| Formula | Symmetry | System | Method | Lattice constant a [Å] | b [Å] | Lattice constant c [Å] | Average of the 4 shortest interatomic distances from the doping site [Å] | Atomic volume change ΔΩ/Ω0 [%] |
|---|---|---|---|---|---|---|---|---|
| CuGe2As3 | Cm | S substituting for As (next to 2 Cu and 2 Ge), 1 in 15 | DFT-r2SCAN | 6.861 | 11.84 | 3.988 | 2.335 | -0.224 |